Computed values

Q: What does HSE give for monoclinic Co<sub>3</sub>PdGe<sub>4</sub> (No. 12)?
A: The enthalpy of formation is 0.0 eV atom⁻¹.

Q: What does GGA-PBEsol give for orthorhombic MgAgZn<sub>2</sub>Se<sub>4</sub> (No. 40)?
A: The volume per atom is 24 Å³/atom.